Calculated properties

Formula, Theory, Reactant La-Br distance to the leaving group [angstrom], Total Wiberg-Mayer bond order to the leaving ligand, Relaxed force constant (1/compliance constant) of the scissile bond [N/m], "q_Bader(LG), reactant (LG = leaving group) [e]", De to unrelaxed fragments [kJ/mol]
gas-phase reaction LaCp2Br → LaCp2 + Br, PBE0-D3(BJ), 2.802, 0.91, 116, -0.74, 477